Calculated properties

When Pr3Au3Bi4 (I-43d) is calculated with PBE, the atomic volume is 27.9 Å³ per atom.

We ran r²SCAN+rVV10 on RbFe₂As₂ (rubidium iron arsenide) (I4/mmm) and found that its crystal density is 5.18 g cm⁻³, its energy above the convex hull of competing phases is -49 meV/atom, its cohesive energy (E_coh) is 3.72 eV atom⁻¹ and its electronic density of states at the Fermi level N(E_F) is 0.38 per eV per atom.

We ran r²SCAN+D4 on C₇H₅N₃S₂ (P1) and found that its atomic volume is 13.3 Å³ per atom.

When BaRh3In2 (P6mm) (no spin) is calculated with r2SCAN, the crystal density is 8.87 g cm⁻³, the cohesive energy (E_coh) is 4.30 eV atom⁻¹ and the electronic density of states at the Fermi level N(E_F) is 0.493 per eV per atom.

When UCoNiSi₂ (uranium cobalt nickel silicide) (P4/nmm) is calculated with r2SCAN, the bulk modulus B_0 is 156 GPa.

When VTcO4 (Pc) is calculated with r²SCAN+U, the formation energy per atom is -2.09 eV atom⁻¹.

When Ca2ZnMoO6 (R3) is calculated with HSE06, the calculated direct band gap is 3.89 eV.

When NaAgLuF₅ (sodium silver lutetium fluoride) (C222₁) is calculated with r2SCAN, the formation energy per atom is -3.21 eV atom⁻¹.

We ran r²SCAN+rVV10 on Ba5 O2 S3 (I4/mmm) and found that its magnetic moment per atom is 0.00 μB per atom.

We ran r2SCAN on EuTiN2 (Fd-3m) and found that its magnetic moment per atom is 1.68 μB per atom.

We ran r²SCAN+U on NaCrCl₃ (sodium chromium chloride) (C2/c) and found that its atomic volume is 22.7 Å³ per atom.

We ran r2SCAN on AgTiMoS₄ (silver titanium molybdenum sulfide) (Imma) (no spin) and found that its atomic volume is 19.1 Å³ per atom.